First-principles data

[r²SCAN+rVV10] EtSH adsorbed on hydroxylated α-Al2O3(0001), with 15.3 bridging OH per nm², molecular adsorption, coverage 0.73 nm⁻²: d_min(H···O) for S-H···O hydrogen bonds donated by the adsorbate = 2.16 Å
[r²SCAN+rVV10] BuPO3H2 adsorbed on α-cristobalite SiO2(101) with 4.9 single silanols per nm², molecular adsorption, coverage 0.61 nm⁻²: smallest H-acceptor separation among surface-donated O-H···O hydrogen bonds = 1.60 Å, largest P-O bond length change, adsorbed minus free molecule = -0.032 Å, largest O-H bond length change, adsorbed minus free molecule = 0.029 Å
[r²SCAN+rVV10] hexafluoroacetylacetone (enol) adsorbed on Si0.5Ge0.5(100), with OH on each dimer's Si and H on its Ge, on alternate sides of the row, coverage 0.82 per nm², intact (remark: one random arrangement of the alloy; at best metastable, as a reacted form is lower in r2SCAN+rVV10): smallest H-acceptor separation among surface-donated O-H···O hydrogen bonds = 1.93 Å
[r²SCAN+rVV10] iPrOH adsorbed on β-Si3N4(0001) with 6.0 OH and 6.0 NH per nm², coverage 0.67 per nm², intact (remark: the surface is metastable, as it has a lower form): smallest H-acceptor separation among surface-donated O-H···O hydrogen bonds = 1.70 Å, largest C-O bond length change, adsorbed minus free molecule = 0.022 Å, largest O-H bond length change, adsorbed minus free molecule = 0.016 Å
[r²SCAN+rVV10] SF4 adsorbed on TiN(111), with a full layer of NH in the places of the next N, coverage 1.08 per nm², intact (remark: an idealized termination): shortest hydrogen bond donated by surface N-H groups, H···F distance = 2.17 Å, largest S-F bond length change, adsorbed minus free molecule = 0.033 Å
[r²SCAN+rVV10] RuCpEt(CO)2 adsorbed on Si(100)-(2×1), with one OH and one H on each dimer, and every OH on the same side of the row, molecular adsorption, coverage 0.85 nm⁻²: smallest H-acceptor separation among surface-donated O-H···O hydrogen bonds = 1.93 Å
[r²SCAN+rVV10] HBr on OH/H-terminated Ge(100)-(2×1), one of each per dimer, with the OH groups all on one side of the dimer row, molecular adsorption, coverage 0.78 nm⁻² (remark: at best metastable, as a reacted form is lower in r2SCAN+rVV10): shortest hydrogen bond donated by surface O-H groups, H···Br distance = 2.56 Å, largest Br-H bond length change, adsorbed minus free molecule = 0.012 Å
[r²SCAN+rVV10] acetylacetone (enol) adsorbed on GaN(0001), with OH on three in four of the top Ga atoms and H2O on the rest, coverage 0.95 per nm², intact (remark: the slab has an unscreened polarization field; the surface is metastable, as it has a lower form): smallest H-acceptor separation among surface-donated O-H···O hydrogen bonds = 1.95 Å, largest O-H bond length change, adsorbed minus free molecule = -0.010 Å